DFT results

Within RPA@PBEsol//r2SCAN+rVV10, AlMe3 adsorbed on amorphous SiO2 with 4.1 F per nm² (coverage 0.69 per nm², intact) (remark: not checked against measurements; one small patch, and a learned potential made the glass; counts from the monomer, though the vapour can be largely dimers; the surface is metastable, as it has a lower form; at best metastable, as a reacted form is lower in r2SCAN+rVV10) is found to have an adsorbate binding energy Eb (more negative = stronger binding) of -0.39 eV.